When the reaction Ti(N(CH3)2)2Cl* + Al(CH3)3Cl* → Ti(N(CH3)2)2(CH3)Cl* + Al(CH3)2Cl* on Al-terminated Al3Ti(110) is calculated with harmonic transition-state theory on r²SCAN+rVV10//rev-vdW-DF2 (remark: the same calculation in rev-vdW-DF2 missed its lab check on barriers; an adsorbate has partly split; may include the slab's own magnetism), the log10 of the backward rate constant in site⁻¹ s⁻¹ at 300 °C and unit coverages is 1.1.

When Al(CH₃)₃Cl(a) → Al(CH₃)₂Cl(a) + CH₃(a) on the rhodium (211) surface is calculated with harmonic transition-state theory on RPBE//rev-vdW-DF2, the log10 of the backward rate constant in site⁻¹ s⁻¹ at 300 °C and unit coverages is -1.6.

We ran harmonic transition-state theory on r²SCAN+rVV10//rev-vdW-DF2 on the reaction WOI* → WI* + O* on Si-terminated tetragonal WSi2(112) (remark: the same calculation in rev-vdW-DF2 missed its lab check on barriers; the surface itself rearranges; the saddle has no imaginary mode on a rigid slab; the barrier may be too low, as DFT didn't follow the whole path) and found that its log10 of the backward rate constant in site⁻¹ s⁻¹ at 300 °C and unit coverages is 1.7.

When the Langmuir–Hinshelwood reaction between MoF₆* and H* giving MoF₅* and HF* on Mo/N-terminated beta-Mo₂N(001) is calculated with harmonic transition-state theory on rev-vdW-DF2 (remark: this method missed its lab check on barriers; the saddle has no imaginary mode on a rigid slab; a lower path, on which other bonds change too, may exist; a lower minimum than the products' lies just after the saddle), the log10 of the backward rate constant in site⁻¹ s⁻¹ at 300 °C and unit coverages is -6.0.

We ran harmonic transition-state theory on optB88-vdW//rev-vdW-DF2 on the reaction AlH2F* → AlHF* + H* on Ru(0001) (remark: the same calculation in rev-vdW-DF2 missed its lab check on barriers) and found that its log10 of the backward rate constant in site⁻¹ s⁻¹ at 300 °C and unit coverages is 12.6 and its log10 of the fraction of gas-phase collisions with the surface that lead to reaction at 300 °C is 0.0.

We ran harmonic transition-state theory on r²SCAN+rVV10//rev-vdW-DF2 on the reaction hfac* → CF3C(O)CC(CF3)O* + H* on Al-terminated θ-CuAl2(001) (hfac: hexafluoroacetylacetonate) (remark: the same calculation in rev-vdW-DF2 missed its lab check on barriers; the saddle has no imaginary mode on a rigid slab; the surface itself rearranges; a much lower path may exist) and found that its log10 of the backward rate constant in site⁻¹ s⁻¹ at 300 °C and unit coverages is 2.5.

We ran harmonic transition-state theory on RPBE//rev-vdW-DF2 on the reaction HCl* → Cl* + H* on Si-terminated tetragonal MoSi2(112) precovered with 8.1 Cl per nm² (in-plane cell area 1.24 nm²) (remark: the surface itself rearranges; the layer has a lower arrangement that the search missed; counts from the reactant's rearranged layer; the top may be too high, as its layer is in a higher form than the reactant's; may include a further rebuilding of the surface) and found that its log10 of the backward rate constant in site⁻¹ s⁻¹ at 300 °C and unit coverages is 2.9.

We ran harmonic transition-state theory on rev-vdW-DF2 on H₂O₂_ad → 2 OH_ad on Mo(110) (remark: this method missed its lab check on barriers; no saddle, as the path falls straight to the products; a reactant or product has no intact minimum) and found that its log10 of the backward rate constant in site⁻¹ s⁻¹ at 300 °C and unit coverages is -23.9.

We ran harmonic transition-state theory on optB88-vdW//rev-vdW-DF2 on scission of SiI₂* into SiI* and I* on the (011) face of IrSi terminated by Si (axes b < a < c) (remark: the same calculation in rev-vdW-DF2 missed its lab check on barriers; an adsorbate has partly split) and found that its log10 of the backward rate constant in site⁻¹ s⁻¹ at 300 °C and unit coverages is 9.5.

We ran harmonic transition-state theory on r²SCAN+rVV10//rev-vdW-DF2 on the reaction cyclo[CH(SiCl)CHCHCHCH]* → cyclo[CH(Si)CHCHCHCH]* + Cl* on Ni/Si-terminated NiSi(010) (axes b < a < c) (remark: the same calculation in rev-vdW-DF2 missed its lab check on barriers; a lower minimum than the products' lies just after the saddle) and found that its log10 of the backward rate constant in site⁻¹ s⁻¹ at 300 °C and unit coverages is 12.6.

When the reaction TaCl3* → TaCl2* + Cl* on Si-terminated TaSi2(10-12) is calculated with harmonic transition-state theory on RPBE//rev-vdW-DF2 (remark: may be bound too weakly, as this method favours another spin; the saddle is mainly another motion than the bond's breaking), the log10 of the backward rate constant in site⁻¹ s⁻¹ at 300 °C and unit coverages is 8.4 and the log10 of the fraction of gas-phase collisions with the surface that lead to reaction at 300 °C is 0.0.

When dissociation of adsorbed SiHF₂ into SiHF* and F* on Si-terminated NbSi₂(101̄2) is calculated with harmonic transition-state theory on RPBE//rev-vdW-DF2 (remark: the surface itself rearranges), the log10 of the backward rate constant in site⁻¹ s⁻¹ at 300 °C and unit coverages is 8.9.